Calculated properties

r2SCAN meta-GGA run on hafnium osmium silicide HfOsSi (P6̄2m), uniaxially strained by -1.2% along [112̄0] (remark: doubtful: the average over energy may be far from the value at the Fermi level itself, and can even change the other way) finished: N(E) within ~0.2 eV of E_F = 0.404 states/eV per atom
DFT-LDA run on zirconium titanium nitride ZrTiN₂ (R3̄m), (0001)-plane biaxial strain: +2% finished: N(E) within ~0.2 eV of E_F = 0.390 states/eV per atom, E_strain = 11.81 meV/atom, average in-plane stress (σ_xx + σ_yy)/2 (tensile > 0) = 9.209 GPa
DFT (PBE) run on merenskyite (PdTe₂), keeping the NiTe₂ lattice finished: N(E) within ~0.2 eV of E_F = 0.485 states/eV per atom
rev-vdW-DF2 run on PtWSe4 (P2/m), on the lattice of PtWS4 finished: N(E) within ~0.2 eV of E_F = 0.612 states/eV per atom
LDA (VWN) run on Eu-Cd-Ag compound EuCd₂Ag₃ (Cmmm) (remark: doubtful) finished: N(E) within ~0.2 eV of E_F = 0.814 states/eV per atom, spin polarisation near the Fermi level = 44.37 %
r2SCAN meta-GGA run on Ti-W-Ru-Al compound TiWRuAl₂ (I4mm), uniaxially strained by +2% along [100] finished: N(E) within ~0.2 eV of E_F = 0.687 states/eV per atom, axial stress under uniaxial loading (tensile positive) = 2.373 GPa
SCAN run on manganese cobalt silicide MnCoSi (P6₃/mmc) finished: N(E) within ~0.2 eV of E_F = 0.605 states/eV per atom, spin polarisation near the Fermi level = -29.05 %, maximum local spin moment = 2.913 μ_B; vs experiment: MnCoSi (TiNiSi type, Pnma): ordered moment 2.6 μB (for Mn)
DFT-LDA run on chromium vanadium sulfide CrVS₄ (P6̄m2), +6.75% shear deformation between [112̄0] and [0001] finished: N(E) within ~0.2 eV of E_F = 0.506 states/eV per atom, maximum local spin moment = 0.000 μ_B
DFT (PBE) run on Ti2SiGe (Pmmm), +3.38% shear strain between [001] and [010] finished: N(E) within ~0.2 eV of E_F = 0.597 states/eV per atom, E_strain = -1.256 meV/atom, shearing stress = -0.619 GPa
r2SCAN+D3(BJ) run on mercury iodide HgI (Pm3̄m) finished: N(E) within ~0.2 eV of E_F = 0.328 states/eV per atom, mean magnitude of the group velocity on the Fermi surface = 8.647 10⁵ m/s, ΔE relative to I4/mmm = 284.7 meV/atom
DFT (PBE) run on Cl₃Fe₂N₃Sc₂ (P6̄m2) (remark: not the ground state) finished: N(E) within ~0.2 eV of E_F = 0.677 states/eV per atom, spin polarisation near the Fermi level = -62.83 %, maximum local spin moment = 3.244 μ_B
r2SCAN meta-GGA run on AlAsBi₃Ga₂In (Cm) (remark: doubtful) finished: N(E) within ~0.2 eV of E_F = 0.036 states/eV per atom